SevenNet-l3i5 (machine-learned potential) run on TiMnFe2Ir2Al2 (P-4m2) finished: modulus of rigidity (Hill average) = 75.10 GPa, isotropic Young's modulus in the Voigt–Reuss–Hill (VRH) scheme = 204.2 GPa, elastic stiffness c11 = 368.5 GPa, elastic stiffness c12 = 152.0 GPa, elastic stiffness c13 = 215.7 GPa, elastic stiffness c33 = 282.6 GPa
PET-OMat-S (machine-learned potential) run on PbCd2HgSe4 (Aem2) finished: modulus of rigidity (Hill average) = 6.72 GPa, isotropic Young's modulus in the Voigt–Reuss–Hill (VRH) scheme = 19.07 GPa, ω_max(Γ) of the simulation cell = 171.0 cm⁻¹, E − E(I-42m ordering) = 0.330 meV/atom, VRH Poisson's ratio = 0.419, polycrystalline P-wave velocity = 2.826 km s⁻¹